Simulation summary

Task: estimate the HSE06 result for interstitial O in hexagonal La2O3 (P-3m1) (charge -1, spin 1/2, about C2h symmetry, nucleus: La with 8 O at 2.39 to 2.83 Å, 2.69 Å from the atom with the most spin, mean of 2 alike) (remark: this charge is never the stable one; the isotropic part lacks core polarization).
Answer: principal ¹³⁹La hyperfine coupling of smallest magnitude -12.0 MHz, intermediate-magnitude principal value of the HFC tensor A(¹³⁹La) -20.2 MHz and largest-magnitude principal value of the ¹³⁹La hyperfine tensor -20.5 MHz